Computed values

* reaction Ru(acac)3* + H* → Ru(acac)2* + Hacac* on Al-terminated RuAl(100) precovered with 11.2 H per nm², 1.61 nm² cell, Hacac: acetylacetone (enol), acac: acetylacetonate: harmonic transition-state theory on optB88-vdW//rev-vdW-DF2 (remark: the same calculation in rev-vdW-DF2 missed its lab check on clean surfaces' barriers; the barrier may be far too high, as the path may not begin at the reactant's lowest pose; a lower path, on which other bonds change too, may exist; only an estimate, as no saddle converged; may be too fast, as any rise to the separated fragments isn't counted) log10 of the forward reaction rate per site in s⁻¹ at unit coverages and 200 °C -15.1, log10 of the forward reaction rate per site in s⁻¹ at unit coverages and 300 °C -10.2, log10 of the forward reaction rate per site in s⁻¹ at unit coverages and 400 °C -6.7
* gas-phase reaction Hf(OMe)3(OiPr) → Hf(OMe)3 + OiPr: a collision-limit estimate on CCSD(T)//PBE0-D3(BJ) (remark: not checked against measurements) log10(k∞,max/s⁻¹) at 200 °C -36.1, log10(k∞,max/s⁻¹) at 300 °C -26.2, log10(k∞,max/s⁻¹) at 400 °C -19.3
* ZrSi2 (space group Cmcm), He at a vacancy trap on the Si sublattice, the lowest of the inequivalent Si sites, He next to 4 Zr and 6 Si: DFT (r2SCAN) (remark: not checked against measurements) binding energy of interstitial helium to the vacancy excluding ZPE (positive for attraction) 1.80 eV, binding energy E_b between the vacancy and the He interstitial (zero-point vibrations included, positive if binding is favourable) 1.85 eV
* reaction Ru(hfac)2(CO)2* → Ru(CF3C(O)CC(CF3)O)(hfac)(CO)2* + H* on Ru(0001) precovered with 15.7 Zn per nm², 1.59 nm² cell, hfac: hexafluoroacetylacetonate: r2SCAN+rVV10//rev-vdW-DF2 (remark: the same calculation in rev-vdW-DF2 missed its lab check on clean surfaces' barriers; the barrier may be too high, as the path starts above the reactants' lowest state; the clean surface was searched harder than the layer; it binds differently on the clean surface) transition-state destabilization relative to the clean surface, both energies referenced to the gas (positive = less stable) 4.79 eV